First-principles data

* alpha-SnS (Pnma), neutral Li interstitial, 32-atom cell, S-rich: rVV10 formation energy E_f -0.31 eV
* Ge2SiC3 (Cm, No. 8), neutral H at an interstitial site (H_i), pure-element reservoirs, 36-atom supercell: SCAN (remark: doubtful: it includes the strain energy of another functional's geometry) formation energy E_f 2.02 eV
* Li7Mg (P-6m2, No. 187), neutral H at an interstitial site (H_i), Mg-rich environment, 48 atoms per supercell: SevenNet-0 (machine-learned potential) formation energy E_f -0.58 eV
* CdSn5S6 (Pm), neutral Cd-on-Sn antisite (site 3 of 5), 24-atom cell, from the pure elements: r2SCAN+rVV10 formation energy E_f 0.22 eV
* high-temperature tetragonal NbPO5, neutral vacancy on the Nb sublattice (V_Nb), pure-element reservoirs, 28-atom supercell: MACE-MPA-0 (machine-learned potential) formation energy E_f 16.90 eV
* SnSi2CGe2 (Imm2, No. 44), neutral antisite Ge on the Sn sublattice (Ge_Sn), pure-element reservoirs, 30-atom supercell: GGA-PBE formation energy E_f -0.08 eV
* ordered MoSe0.25S0.75Te, neutral vacancy on the Mo sublattice (V_Mo) (next to 3 S and 3 Te) in a sheet, pure-element reservoirs, 36-atom supercell: GGA-PBEsol formation energy E_f 4.95 eV
* MgCu2-type BaPd2, neutral vacancy on the Ba sublattice (V_Ba), Pd-rich environment, 24 atoms per supercell: r²SCAN formation energy E_f -0.26 eV
* half-Heusler ScNiSb (F-43m, No. 216), neutral vacancy on the Sb sublattice (V_Sb), pure-element reservoirs, 48-atom supercell: MACE-MPA-0 (machine-learned potential) formation energy E_f 4.52 eV
* ordered W0.25Mo0.75Se0.25Te1.75 (P3m1, No. 156), neutral antisite W on the Mo sublattice (W_Mo) (site 3 of 3), pure-element reservoirs, 36-atom supercell: PET-MAD-S 1.6 (machine-learned potential) (remark: doubtful: it includes the strain energy of another functional's geometry) formation energy E_f 0.60 eV
* ordered Sc0.5Al0.5N (C2/m, No. 12), neutral vacancy on the N sublattice (V_N), +1% biaxial strain in the (11-20) plane (cubic {110}), 36-atom supercell, referenced to the pure elements: GGA-PBE formation energy E_f 3.58 eV
* NbWCN (Pmm2, No. 25), neutral antisite C on the N sublattice (C_N), pure-element reservoirs, 32-atom supercell: MACE-MPA-0 (machine-learned potential) formation energy E_f 1.06 eV
* SnO (Pmn2_1, No. 31), neutral vacancy on the Sn sublattice (V_Sn), in-plane strain: +2.4% biaxial, plane: (010), cell size: 32 atoms, μ_Sn at the Sn-rich limit: MACE-MPA-0 (machine-learned potential) (remark: doubtful: it includes the strain energy of another functional's geometry) formation energy E_f 1.49 eV
* Ga4B2P5Sb (P3m1), neutral Ga vacancy (site 1 of 4), 36-atom cell, from the pure elements: GGA-PBE formation energy E_f 1.99 eV
* PtPdTe2S2 (Pm, No. 6), neutral vacancy on the S sublattice (V_S) (next to 2 Pd and 1 Pt), pure-element reservoirs, 24-atom supercell: PW91 (remark: doubtful: it includes the strain energy of another functional's geometry) formation energy E_f 1.27 eV
* Ba2ZrSnO6 (P4/mmm), neutral Ba interstitial, 30-atom cell, from the pure elements: MACE-MPA-0 (machine-learned potential) formation energy E_f 7.32 eV
* BAlAsSb (Pmm2, No. 25), neutral antisite Sb on the As sublattice (Sb_As), pure-element reservoirs, 32-atom supercell: GGA-PBE (remark: doubtful: it includes the strain energy of another functional's geometry) formation energy E_f 0.73 eV
* SiO2 (P1, No. 1), neutral vacancy on the O sublattice (V_O) (site 6 of 8), Si-rich environment, 24 atoms per supercell: PET-OMAD-S+D3(BJ) (machine-learned potential) formation energy E_f 1.07 eV
* BiInH6 (P4/mmm), neutral Li interstitial, 32-atom cell, from the pure elements: DFT-LDA (remark: doubtful: it includes the strain energy of another functional's geometry) formation energy E_f -0.91 eV
* ScAl3O6 (R3, No. 146), neutral vacancy on the O sublattice (V_O) (site 2 of 2), pure-element reservoirs, 40-atom supercell: optB86b-vdW (remark: doubtful: it includes the strain energy of another functional's geometry) formation energy E_f 7.07 eV
* HfZr3NbN5 (Cm), neutral Zr vacancy (site 3 of 3), 30-atom cell, from the pure elements: GGA-PBEsol formation energy E_f 3.06 eV
* TiReSi (P-62m, No. 189), neutral vacancy on the Si sublattice (V_Si) (6-fold site), pure-element reservoirs, 27-atom supercell: GGA-PBE formation energy E_f 4.25 eV
* ordered Ga0.5Al1.5O3 (R3, No. 146), neutral vacancy on the Ga sublattice (V_Ga), pure-element reservoirs, 40-atom supercell: PBE+D3 (remark: doubtful: it includes the strain energy of another functional's geometry) formation energy E_f 8.85 eV
* ordered PtGe0.5Si0.5 (Pmma, No. 51), neutral vacancy on the Ge sublattice (V_Ge), pure-element reservoirs, 32-atom supercell: GGA-PBEsol formation energy E_f 0.84 eV
* ordered Hf0.6Zr0.4N (C2/m, No. 12), neutral vacancy on the N sublattice (V_N) (site 3 of 3), pure-element reservoirs, 30-atom supercell: rev-vdW-DF2 (remark: doubtful: it includes the strain energy of another functional's geometry) formation energy E_f 3.98 eV
* ordered MoS1.5Se0.5 (Pmm2, No. 25), neutral vacancy on the S sublattice (V_S) (site 2 of 3), pure-element reservoirs, 24-atom supercell: TPSS (remark: doubtful: it includes the strain energy of another functional's geometry) formation energy E_f 2.90 eV
* HfTi2NbN4 (P-1), neutral Hf-on-Ti antisite, 32-atom cell, from the pure elements: GGA-PBEsol formation energy E_f 0.14 eV
* HfTeS2 (P2_1/m, No. 11), neutral vacancy on the Hf sublattice (V_Hf), pure-element reservoirs, 32-atom supercell: GGA-PBE (remark: doubtful: it includes the strain energy of another functional's geometry) formation energy E_f 6.08 eV
* TeSe (C2, No. 5), neutral vacancy on the Te sublattice (V_Te) (site 2 of 2), Se-rich environment, 36 atoms per supercell: r²SCAN (remark: doubtful: it includes the strain energy of another functional's geometry) formation energy E_f 0.75 eV
* ordered Sc0.75Al0.25N (C2/m, No. 12), neutral antisite Sc on the Al sublattice (Sc_Al), pure-element reservoirs, 32-atom supercell: r²SCAN (remark: doubtful: it includes the strain energy of another functional's geometry) formation energy E_f -1.80 eV
* LaB6 (Pm-3m), neutral B vacancy, 28-atom cell, La-rich: GGA-PBEsol formation energy E_f 2.86 eV
* BaPd2PAs (P4/mmm), neutral Pd-on-P antisite, 30-atom cell, from the pure elements: MACE-MPA-0 (machine-learned potential) formation energy E_f 0.62 eV